{"compound": "orthorhombic Sc3BO6 (111)", "space_group": "Cmc2_1", "method": "DFT-r2SCAN", "surface formation energy [J m⁻²]": 1.20}
{"compound": "monoclinic HgTeSe2 (11-1)", "space_group": "P2_1/c", "method": "r2SCAN+rVV10", "surface formation energy [J m⁻²]": 0.29}
{"compound": "orthorhombic Zr4AlC2 (011)", "space_group": "Cmcm", "method": "DFT-PBEsol", "surface formation energy [J m⁻²]": 2.13}
{"compound": "orthorhombic KCaI3 (001)", "space_group": "Cmcm", "method": "DFT-r2SCAN", "surface formation energy [J m⁻²]": 0.19}
{"compound": "cubic Rb2NaYCl6 (100)", "space_group": "Fm-3m", "method": "DFT-r2SCAN", "remark": "perhaps lowered by a distortion", "surface formation energy [J m⁻²]": 0.22}
{"compound": "alpha-BaZn2As2 (103)", "space_group": "Pnma", "method": "DFT-r2SCAN", "remark": "may be polar", "surface formation energy [J m⁻²]": 0.74}
{"compound": "TaCuGa2", "space_group": "P4/mmm", "system": "(101) surface", "method": "DFT-r2SCAN", "surface formation energy [J m⁻²]": 1.79}
{"compound": "tetragonal Hf2Be2Tl (001)", "space_group": "P4/mbm", "method": "DFT-r2SCAN", "surface formation energy [J m⁻²]": 2.28}
{"compound": "Ta3W13", "space_group": "Amm2", "system": "(010) surface", "method": "DFT-r2SCAN", "surface formation energy [J m⁻²]": 3.42}
{"compound": "monoclinic BaPd2SnSb (111)", "space_group": "P2_1/m", "method": "DFT-r2SCAN", "surface formation energy [J m⁻²]": 0.77}
{"compound": "tetragonal ordered Mg1.5Hg0.5Au (110)", "space_group": "P4/mmm", "method": "DFT-r2SCAN", "surface formation energy [J m⁻²]": 0.81}
{"compound": "monoclinic ordered Mg0.5Cd0.5Te0.1875Se0.75S0.0625 (22-1)", "space_group": "C2", "method": "DFT-r2SCAN", "surface formation energy [J m⁻²]": 0.42}
{"compound": "orthorhombic LaGaSn (041)", "space_group": "Cmcm", "method": "r2SCAN+rVV10", "surface formation energy [J m⁻²]": 0.40}
{"compound": "rhombohedral Ca2Mg2Ga15 (0001)", "space_group": "R-3m", "method": "DFT-r2SCAN", "surface formation energy [J m⁻²]": 0.47}
{"compound": "cubic MgPd6Sb (100)", "space_group": "Fm-3m", "method": "DFT-r2SCAN", "surface formation energy [J m⁻²]": 1.47}
{"compound": "Ca2Pd5As2", "space_group": "P4/mmm", "system": "(001) surface", "method": "DFT-r2SCAN", "surface formation energy [J m⁻²]": 0.76}